Task: estimate the r²SCAN+rVV10 result for AlMe2Cl adsorbed on bare β-Si3N4(10-10) (coverage 0.76 per nm², reacted: split into AlCH3 (on N), CH3 (on Si) and Cl (on Si), 1 Al-C and 1 Al-Cl bonds opened).
Answer: shortest bond length between an Al atom of the adsorbate and an N atom of the surface 1.84 angstrom, shortest bond length between an Cl atom of the adsorbate and an Si atom of the surface 2.06 angstrom and shortest bond length between an C atom of the adsorbate and an Si atom of the surface 1.84 angstrom